Computed values

Within r2SCAN+U, nickelaustinite (CaNi(AsO$_{4}$)(OH)) is found to have an elastic stiffness constant C$_{44}$ of 52.7 GPa, an elastic stiffness constant C$_{55}$ of 51.4 GPa and an elastic stiffness constant C$_{66}$ of 49.9 GPa.
Within DFT-r2SCAN, the Sc-Mg-Zr compound ScMg$_{2}$Zr in P4/mmm, No. 123 is found to have a volume-normalized absorption cross section of a small nanosphere in water (400–700 nm) of 18 μm²/μm³ and a volume-normalized absorption cross section of a small nanosphere in water (700–1350 nm) of 4.8 μm²/μm³.